Computed values

[HSE06@PBE] GeSb2Te4, 2D slab (remark: doubtful): electron affinity = 4.53 eV
[PBEsol] Hf3ZrSe4Te4, sheet, +3% biaxial strain in its plane (remark: doubtful): electron affinity = 4.82 eV